First-principles data

TASK run on V_O defect in the interface region of a-HfO2 on a-Al2O3, d = 1.7 Å from interface 2 into a-HfO2, first shell 1 Al / 2 Hf (remark: one site in one model; includes a wider rearrangement of the stack; the carrier is trapped on other atoms nearby; not converged with the cell's size; a lower structure may be missing; the same calculation in HSE06 missed its lab check) finished: E(+2/+1) − EV, with EV of amorphous HfO2 = 3.74 eV
rev-vdW-DF2 run on adsorbed layer of atomic chlorine on TiSi2(131) (C54 phase, Si/Ti-terminated, cell axes a < b < c), A = 1.11 nm² (remark: the surface itself rearranges; at best metastable in rev-vdW-DF2; a forced packing, past saturation) finished: work function at an adsorbate density of 11.8 nm⁻² = 5.78 eV, adsorbate Bader charge, averaged over the adlayer, at 11.8 adsorbates/nm² = -0.61 e
PBE0-D3(BJ)/SMD//B3LYP-D4 run on cleavage of the Si–O bond by aqueous OH⁻ in the SiF3-OSi(OH)3 cluster model of SiO2, 3 additional explicit water molecules, 1 M etchant, associative mechanism (remark: this method missed its lab check; the vibrations don't confirm a saddle) finished: first transition-state free energy with respect to infinitely separated reactants (silicon–oxygen bond formation and hydrogen transfer, 25 °C) = -16.2 kJ mol⁻¹
ωB97M-V/SMD//B3LYP-D4 run on hydrolysis of the Si-Si bond in SiH2(OH)-SiH2SiH3 (a cluster model of silicon) in aqueous solution, neat H₂O, 3 added explicit H₂O, associative route other than the lowest-lying one located (remark: this method missed its lab check) finished: overall free-energy barrier ΔG‡ (25 °C, largest climb from the reactants or any earlier minimum) = 96.6 kJ mol⁻¹
RPBE ΔSCF on r2SCAN+rVV10 geometries run on bare W(110), C atom (bonded to 3 H and C) of intact adsorbed acetic acid, coverage 0.88 per nm² (remark: not checked against measurements; at best metastable, as a reacted form is lower) finished: EB(C 1s) + Φ(adsorbate-free surface) − EB(C 1s, C bonded to 3 H and C in AcOH gas) = -1.93 eV
r2SCAN+rVV10 run on H2S/AlN(0001) with NH2 and NH3 on the top-layer Al atoms in a 3:1 ratio, intact molecule, surface coverage 1.00 nm^-2 (remark: the slab has an unscreened polarization field) finished: surface deformation energy = 0.02 eV, deformation energy of the adsorbate = 0.01 eV, ΔE_int of the deformed adsorbate and slab = -0.30 eV, ΔEc,nl on adsorption (nonlocal dispersion term) = -0.11 eV, ΔZPE of adsorption = 0.05 eV, highest harmonic ν̃ of the adsorbate = 2699 cm^-1
LAK + Landauer transport run on Si-decorated Σ3(111)/[1-10] coherent twin GB in fcc-Rh, substituted for Rh, areal solute concentration 1.33 atoms/nm² (remark: the same calculation in r2SCAN missed its lab check on pure metals' clean boundaries; may not be converged) finished: ΔRA relative to the clean boundary = 0.0886 fΩ m², specific resistance = 0.156 fΩ m², average probability of electron reflection = 25.8 %, conductance per area from the Landauer formula = 1.659 ×10¹⁵ S/m²
vdW-DF-cx run on fcc Al(111) / one sheet of graphene / fcc Al(111) junction, listed from the bottom up, matched at 3:4:3 surface cells, strained by up to 0.2%, each crystal's close-packed rows turned from the last one's by 30° then 30°, the two leads twinned, taking the sheet's zigzag rows (remark: the same calculation in r2SCAN missed its lab check; an idealized interface) finished: work of adhesion (between the graphene and the upper Al) = 0.38 J/m²
r2SCAN+rVV10 run on a regular Hf-O bond near the interface of orthorhombic Hf0.5Zr0.5O2(100) on amorphous SiO2, 0.2 Å into the orthorhombic Hf0.5Zr0.5O2 from interface 1, total charge 0, reaction: among the atoms of Hf-O + H2O, a step that breaks Hf-O, O-Si and O-H and forms O-H (remark: one path at one site in one model; a more direct path may be much lower; not checked against measurements) finished: transition-state energy relative to the isolated neutral site and gas-phase H2O = -0.28 eV
r2SCAN on r2SCAN+rVV10 geometries run on α-cristobalite SiO2(101) surface with 4.9 single silanol groups per nm², C atom (in C6H14NSi; bonded to 2 H, N and C; one of 2 alike) of the adsorbed product of the step O-H* + SiMe3(NC4H8) → O-SiMe2(NC4H8)* + CH4, adsorption density 0.61 nm⁻² (remark: the product may have lower forms) finished: Q_Bader of C (ground state) = 0.29 e, q_Bader(C) with the core hole (hole charge included) = -0.73 e, gain in QTAIM electron population of the adsorbate due to the core hole (exaggerates the charge transfer) = 0.08, max–min spread in initial-state C 1s chemical shifts among like atoms = 0.30 eV
DD-r2SCAN run on zinc-blende SiGe, O_i–B_Si pair, atomically ordered alloy, global-minimum geometry for each charge state q (remark: not checked against measurements) finished: lowest principal value of the force dipole tensor at defect charge q = -1, Fermi level at the top of the valence band (positive when it dilates the crystal) = -7.2 eV, intermediate principal value of the elastic dipole tensor (positive = expansive) for charge state -1, Fermi level at the VBM = -7.2 eV, P1 in the -1 charge state for EF = Ev (elastic dipole principal values ordered P1 ≥ P2 ≥ P3, positive for dilatation of the crystal) = 7.3 eV
r2SCAN+rVV10//rev-vdW-DF2 run on the reaction AlH(acac)* → Al(acac)* + H* on Co(0001), acac: acetylacetonate (remark: the same calculation in rev-vdW-DF2 missed its lab check) finished: activation energy (Ea) relative to the adsorbed reactant state = 0.06 eV
transition-state theory on r2SCAN+rVV10 run on amorphous TiO2 with 4.1×10¹⁴ OH/cm², trichloro(cyclopentadienyl)hafnium adsorbed, 1.46 nm² slab cell, gas phase at 10 Pa (remark: not checked against measurements; one patch of a glass that a learned potential made) finished: log10 of the equilibrium fractional coverage by the intact molecule at 250 °C, ignoring reactions = 0.0
LAK + Boltzmann transport with a constant mean free path run on Ba3Pt4Al4 (Cmcm), r2SCAN structure, axes b < a < c (remark: not checked against measurements) finished: relative resistivity change in a transverse magnetic field (orbital effect, averaged over three axes, B times mean free path of 100 T nm) = 4.5 %, relative resistivity change in a transverse magnetic field (orbital effect, averaged over three axes, B times mean free path of 1000 T nm) = 78 %, longitudinal orbital magnetoresistance Δρ/ρ at Bℓ = 100 T nm, averaged over three axes = 2.1 %, longitudinal orbital magnetoresistance Δρ/ρ at Bℓ = 1000 T nm, averaged over three axes = 28 %
RPBE//r2SCAN+rVV10 run on β-Si3N4(0001) surface with 6.0 NH2/nm² and 6.0 NH/nm², reaction Hf-N-H* + Si2Cl6 → Hf-N-Si(SiCl3)Cl2* + HCl (next cycle's ligand exchange; following N-H* + HfCl4 → N-HfCl3* + HCl and then N-HfCl3* + NH3 → N-HfCl2(NH2)* + HCl and then N-HfCl2(NH2)* + NH3 → N-HfCl(NH2)2* + HCl and then N-HfCl(NH2)2* + NH3 → N-Hf(NH2)3* + HCl; the grafted Hf is bonded to one N and two NH2 of the surface; SiCl3 = trichlorosilyl), surface supercell of 1.50 nm² (remark: r2SCAN+rVV10 missed its lab check on barriers; a higher saddle may lie on the way; a lower path may exist) finished: Ea (relative to the adsorbed state) = 0.67 eV, energy of the transition state above the separated reactants = 0.60 eV, Eb,rev from an intermediate state = 0.07 eV, overall reaction barrier, maximum energy rise from any state to a subsequent state, including product desorption = 0.67 eV
HSE06 on r2SCAN geometries run on amorphous InGaZnO4 of low density (5.24 g/cm³), O atom (bonded to 1 In, 1 Ga and 1 Zn at 1.87 to 2.24 Å), defect-free, quenched sample 5 (remark: such values missed their lab check; a learned potential made the glass) finished: NQCC C_Q for ¹⁷O = 4.94 MHz